DFT results

With PBE+D3(BJ), we obtain for the MgZn2O3 (11-20) surface [P3m1, no. 156] (4.9 Å thick film) (remark: doubtful: it includes the strain energy of another functional's geometry) a surface energy of 1.34 J m⁻². Calculations on the D03 Fe3Al (110) surface (6.1 Å thick film) with PBE yield a surface energy of 2.14 J m⁻². With PET-OMAD-S (machine-learned potential), we obtain for GeSi11 [P1, no. 1] a volume of 20.2 A^3/atom. Calculations on a neutral Ca interstitial in Sr4CaCl10 [Immm] (30-atom cell, from the pure elements) with PBEsol yield an E_form of 1.99 eV.